DFT results

Within DFT-PBE, Al4P2AsSb [Pmm2] (+1% uniaxial strain along [100]) is found to have a volume of 23.7 Å³/atom.
Co<sub>2</sub>ZrSi<sub>2</sub> [I4/mmm] (shear strain of +0.75% between the [100] and [001] directions) was studied in DFT-PBE, where its density of states within about 0.2 eV of the Fermi level equals 0.524 states/eV per atom, its energy relative to the unstrained cell equals 0.277 meV/atom and its shear stress equals 0.880 GPa.
Within DFT-r2SCAN, a 2D slab of NbMoTe<sub>4</sub> is found to have a density of states within about 0.2 eV of the Fermi level of 0.308 states/eV per atom.
BaMnO6SrW [F-43m] (at 16 GPa) was studied in DFT-r2SCAN, where its computed band gap equals 0.00 eV.
Within DFT-HSE06, NdC3O6H3 [R3m] is found to have a largest spin moment on one atom of 2.840 μB.
Within PET-OMAD-S (machine-learned potential), AuSn8Sb [C222] (-0.8% biaxial strain in the (001) plane) is found to have a volume of 26.4 Å³/atom.
LiAg<sub>3</sub>Cl<sub>4</sub> [C2/m] was studied in GFN1-xTB (tight binding) (remark: doubtful: it relaxed to a cell whose proportions differ from the given one's by over 8%), where its lowest optical phonon at the zone centre (negative if imaginary) equals 40.27 cm⁻¹.
Within MACE-MPA-0 (machine-learned potential), Ba3HfTi2O9 [Cmm2] is found to have a shear modulus (Hill average) of 80.67 GPa, a Young's modulus (Hill average) of 200.6 GPa, a Poisson's ratio (Hill average) of 0.243, a longitudinal speed of sound in a polycrystal of 6.003 km/s, a transverse speed of sound in a polycrystal of 3.497 km/s and an elastic Debye temperature of 480.0 K.